With r2SCAN+U, we obtain for Mn6O5F7 (space group C2, No. 5) a formation enthalpy of -2.45 eV per atom.